DFT results

Q: What does HSE06 give for orthorhombic ordered Hf$_{0.75}$Ti$_{0.25}$O$_{2}$ (space group C222)?
A: The calculated electronic band gap is 4.65 eV.

Q: What does HSE06@PBE give for a (001)-oriented film of KI (potassium iodide) (roughly 11 Å in thickness, outermost K sites occupied by Cs)?
A: The calculated electronic band gap is 4.68 eV.